We ran r2SCAN ΔSCF on r2SCAN+rVV10 geometries on a surface Ti atom (bonded to 8 Si, and to I of the adsorbate; level with the adsorbate-free surface's top heavy atom; one of 4 alike) beside reacted SiI4 (split into Si (on Si and Ti) and 4 × I (on Ti)) on pristine (001) facet of C54-type TiSi2 (surface coverage 0.64 nm⁻²) (remark: its lab check passed, but had no case like this; the thin slab distorts; the surface is metastable, as it has a lower form; other products may be lower) and found that its Ti 2p3/2 chemical shift referenced to the substrate's own Ti 2p3/2 line is 0.70 eV, its initial-state Ti 2p3/2 chemical shift referenced to the substrate signal is 0.90 eV and its Ti 2p3/2 final-state shift vs. the substrate line is -0.20 eV.